DFT results

BLYP gives HfTiAg4Al2 (#187) (lattice parameters set to HfTiPd4Al2 values) a D(E) averaged from about 0.2 eV below to about 0.2 eV above E_F of 0.554 states/eV per atom.